{"formula": "YScTa2O8", "sg": "P2", "case": "+0.5% biaxial strain in the (001) plane", "xc": "GW (G₀W₀@PBE)", "computed lowest direct bandgap [eV]": 5.974}
{"formula": "InAlO₃", "sg": "P6₃/mmc, hexagonal", "case": "uniaxial strain ∥ [0001]: +0.5%", "xc": "DFT-LDA", "computed lowest direct bandgap [eV]": 2.591}
{"formula": "AgGaSeTe", "sg": "Cm, monoclinic", "case": "uniaxial strain ∥ [001]: -2.4%", "xc": "GGA-PBEsol", "N(E) within ~0.2 eV of EF [states/eV per atom]": 0.429, "average vF [10⁵ m/s]": 6.826, "E(ε) − E(0) [meV per atom]": 1.715, "uniaxial stress (tension positive) [GPa]": -0.829}
{"formula": "KLiH₂Te₂", "sg": "Pm, monoclinic", "case": "uniaxial [001] strain of +1.6%, laterally clamped", "xc": "HSE06@PBE", "computed E_gap [eV]": 3.1}
{"formula": "K₃Cl₂I", "sg": "P6̄m2, hexagonal", "xc": "HSEsol", "computed lowest direct bandgap [eV]": 4.470}
{"formula": "NbMoSe₃S", "sg": "P3m1, trigonal", "xc": "PBE+D3(BJ)", "formation enthalpy [eV atom⁻¹]": -0.8}
{"formula": "MnPb3Se2Te2", "sg": "Pm", "xc": "r²SCAN", "remark": "not the ground state", "magnetic moment [Bohr magnetons per atom]": 0.6}
{"formula": "CdPdO₂", "sg": "P4/mmm, tetragonal", "xc": "GGA-PBEsol", "computed E_gap [eV]": 0.0}